Simulation summary

When a V_O–N complex near the a-SiO2/1L-MoS2 interface (z = 1.8 Å into amorphous SiO2, with z = 0 at interface 1) is calculated with HISS (remark: one site in one model; shallow levels aren't counted), the most stable charge state for EF at the valence band maximum of monolayer MoS2 is 0.00 e and the net charge of the most stable defect state when the Fermi level is aligned with the CBM of the MoS2 monolayer is -1 e.